{"formula": "BaZnOTe", "sg": "P6₃mc", "xc": "r²SCAN+rVV10", "rms displacement along one axis at 0 K (Ba) [Å]": 0.041, "rms displacement along one axis at 0 K (Zn) [Å]": 0.049, "rms displacement along one axis at 0 K (O) [Å]": 0.062, "rms displacement along one axis at 0 K (Te) [Å]": 0.041}
{"formula": "YPtSn", "sg": "P6̄2m", "xc": "r2SCAN meta-GGA", "rms displacement along one axis at 0 K (Y) [Å]": 0.039, "rms displacement along one axis at 0 K (Pt) [Å]": 0.033, "rms displacement along one axis at 0 K (Sn) [Å]": 0.035}
{"formula": "Ba₃SrRhO₆", "sg": "R3̄c", "xc": "r2SCAN meta-GGA", "rms displacement along one axis at 0 K (Ba) [Å]": 0.036, "rms displacement along one axis at 0 K (Sr) [Å]": 0.038, "rms displacement along one axis at 0 K (Rh) [Å]": 0.031, "rms displacement along one axis at 0 K (O) [Å]": 0.060}
{"formula": "Tb(SO4)F·H2O", "sg": "P21/c", "xc": "r2SCAN meta-GGA", "rms displacement along one axis at 0 K (Tb) [Å]": 0.033, "rms displacement along one axis at 0 K (H) [Å]": 0.154, "rms displacement along one axis at 0 K (S) [Å]": 0.040, "rms displacement along one axis at 0 K (O) [Å]": 0.063, "rms displacement along one axis at 0 K (F) [Å]": 0.060}
{"formula": "Li₂ZnCl₄", "sg": "Fd3̄m", "xc": "r2SCAN meta-GGA", "rms displacement along one axis at 0 K (Li) [Å]": 0.107, "rms displacement along one axis at 0 K (Zn) [Å]": 0.050, "rms displacement along one axis at 0 K (Cl) [Å]": 0.060}
{"formula": "ScSbO₄", "sg": "P2₁/c", "xc": "r2SCAN meta-GGA", "rms displacement along one axis at 0 K (Sc) [Å]": 0.041, "rms displacement along one axis at 0 K (Sb) [Å]": 0.028, "rms displacement along one axis at 0 K (O) [Å]": 0.054}
{"formula": "PbFeO(BO₃)", "sg": "Pnma", "xc": "r²SCAN+U", "rms displacement along one axis at 0 K (Pb) [Å]": 0.034, "rms displacement along one axis at 0 K (Fe) [Å]": 0.041, "rms displacement along one axis at 0 K (B) [Å]": 0.053, "rms displacement along one axis at 0 K (O) [Å]": 0.058}
{"formula": "Mg2Ga2SeS4", "sg": "P-3m1", "xc": "r²SCAN+rVV10", "rms displacement along one axis at 0 K (Mg) [Å]": 0.059, "rms displacement along one axis at 0 K (Ga) [Å]": 0.044, "rms displacement along one axis at 0 K (Se) [Å]": 0.042, "rms displacement along one axis at 0 K (S) [Å]": 0.052}